Simulation summary

Q: What does r2SCAN meta-GGA give for an O vacancy near the interface of SiO$_2$ on Si-strained Si$_{0.75}$Ge$_{0.25}$(110) (at a depth of 4.3 Å in amorphous SiO$_2$ from interface 1, 2-fold coordinated by Si) (remark: one site in one model; shallow levels aren't counted)?
A: The equilibrium defect charge state across the full band gap of Si$_{0.75}$Ge$_{0.25}$ is 0.00 e.